Calculated properties

TaPd2Al (space group P4/mmm), +1% biaxial strain in the (001) plane
functional: PET-OMat-S (machine-learned potential)
E(ε) − E(0): 2.267 meV/atom
average in-plane stress (σxx + σyy)/2 (tensile > 0): 2.365 GPa

RhPt2Zn (space group Cmmm), -1.5% biaxial strain in the (001) plane
functional: PET-OMat-S (machine-learned potential)
E(ε) − E(0): 7.998 meV/atom
average in-plane stress (σxx + σyy)/2 (tensile > 0): -5.806 GPa